Calculated properties

rMS-RPBEl run on Ba2CaScTi2O9 [P-3m1] finished: formation energy = -2.89 eV per atom